Computed values

r²SCAN+rVV10 run on bare Pt(111), reaction Ru(tmm)(CO)3 → C7H5O3Ru* + H* (by C-H scission; Ru(tmm)(CO)3 = tricarbonyl(trimethylenemethane)ruthenium) at a full inhibitor layer of acetylacetone (enol) (bound by Hacac → C5H7O2* + ½ H2; 2.4 per nm²), 1.67 nm² cell (remark: not checked against measurements) finished: ETS relative to the separated reactants = 2.05 eV, barrier height measured from the adsorbed state = 2.73 eV, change in transition-state energy due to the inhibitor (inhibited − uninhibited, most favorable site on each) = 5.08 eV, reaction energy from the separated reactants to the adsorbed products = 1.14 eV
r²SCAN run on amorphous In-Ga-Zn-O (In:Ga:Zn = 3:1:2), O atom (bonded to 3 In and 1 Ga at 1.95 to 2.27 Å), quenched, defect-free, sample ID 7 (remark: such values missed their lab check; a learned potential made the glass) finished: ¹⁷O quadrupole coupling C_Q (eQV_zz/h) = 3.29 MHz, EFG tensor asymmetry = 0.88
r²SCAN+rVV10 run on bridged organosilica glass (SiCOH) with 25% CH₂ and 75% O bridges (simulated as Si₃₂C₁₆O₄₈H₃₂), reaction Si-O + HBr → Si-Br + H-O of one molecule with one Si-O bond, local environment of one typical 1.62 Å bond before the molecule approaches: 4 O around the attacked Si, 2 Si around the departing O, with a 144° bond angle at the latter (remark: the glass is a bond-switching model) finished: attacked-Si Bader charge = 3.27 e, leaving O Bader charge = -1.64 e
RPBE on r²SCAN+rVV10 geometries run on single Pd adatom on suspended graphene with one C vacancy, biaxially stretched by 6% (remark: the same calculation in r2SCAN+rVV10 missed its lab check) finished: Eb at the lowest-energy site, relative to the free atom (positive = bound) = 5.66 eV, transition-state energy for penetration relative to the free atom = -4.29 eV, most favorable site energy, adatom on the perfect sheet as reference = -4.63 eV, energy relative to an adatom on the pristine sheet at the transition state for passing through = -3.26 eV
transition-state theory on rev-vdW-DF2//r²SCAN+rVV10 run on otherwise H-terminated GaN(0001) with one Si atom substituted at the nearest equivalent top-layer site not bonded to the reaction site, reaction CH3* + H* → CH4(g) (recombinative desorption) at two neighbouring top atoms (Ga-CH3 and Ga-H), H on 3 of every 4 surface atoms, 1.05 nm² slab cell (remark: r2SCAN+rVV10 missed its lab check on barriers) finished: log10[k(700 °C)/s⁻¹] = 0.7, log10[k(900 °C)/s⁻¹] = 2.9, log10[k(1100 °C)/s⁻¹] = 4.4
transition-state theory on HSE06-D3(BJ)//r²SCAN+rVV10 run on amorphous MoO₃ with an OH density of 4.1 nm⁻², as a model of native Mo oxide, bis(acetylacetonato)dicarbonylruthenium adsorbed, 1.46 nm² periodic slab, gas held at 10 Pa (remark: not checked against measurements; one patch of a glass that a learned potential made) finished: common logarithm of the fraction of sites occupied by the intact molecule at equilibrium at 250 °C, disregarding reactions = -4.4
r²SCAN run on Al3Sc [Pm-3m], free-standing 3.07 nm thick (111) film, 13 atomic layers, with 3.5 H atoms/nm² adsorbed in an ordered layer on the top face (remark: not checked against measurements) finished: adsorption energy per H atom relative to ½ H₂ (negative = bound, no ZPE) = -0.43 eV
r²SCAN+rVV10 run on AlAs(110) clean surface, reaction AsH2C(CH3)3(g) → AsHC(CH3)3* + H* (dissociative adsorption; AsHC(CH3)3 goes to the Al atom and H to the As atom) at two bonded surface atoms (bare Al and bare As), in-plane supercell area 1.36 nm² (remark: this method missed its lab check on barriers) finished: ΔE‡ (from the adsorbed state) = 1.22 eV, ETS relative to separated reactants = 0.05 eV, reverse barrier height Eb,rev = 0.86 eV
rev-vdW-DF2 run on the reaction (Cp)* → CHCHCHCHCH* on N/Ti-terminated TiN(100) (remark: this method missed its lab check) finished: intrinsic activation energy of the surface step, from the adsorbed reactant = 2.43 eV
LDA run on Ruddlesden-Popper form of Ba₄Zr₃O₁₀, stress-free, space group Cmce, the ideal Ruddlesden-Popper cell's axes a ≤ b, single domain at 0 K and fixed strain (remark: its symmetry isn't settled; one mode may be slightly unstable) finished: lowest principal static dielectric constant = 28.3, intermediate principal static dielectric constant = 42.6, largest principal zero-frequency dielectric constant = 55.1
HSE06 on r²SCAN geometries run on a-Ga-Zn-O (cation ratio Ga:Zn = 1:2), O atom (bonded to 1 Ga and 2 Zn; 3.19 Å from the defect) at an O vacancy (charge +2; the missing O was bonded to 1 Ga and 2 Zn; nearest metals Zn at 2.5 Å, Zn at 2.5 Å, Ga at 2.9 Å, Ga at 3.1 Å and Ga at 3.4 Å) (remark: such values missed their lab check; a learned potential made the glass; includes a lasting rearrangement of the glass) finished: ¹⁷O quadrupole coupling C_Q (eQV_zz/h) = 4.95 MHz
LAK on r²SCAN geometries run on amorphous InGaZnO₄ (a-InGaZnO₄), Zn atom (bonded to 5 O; to 4 O without the defect; 2.75 Å from the defect) at interstitial H (charge +1; as a hydroxyl; nearest metals In at 2.5 Å, Ga at 2.6 Å, Ga at 2.7 Å, Zn at 2.7 Å and In at 3.0 Å) (remark: such values missed their lab check; a learned potential made the glass) finished: ⁶⁷Zn quadrupolar coupling constant C_Q = 21.6 MHz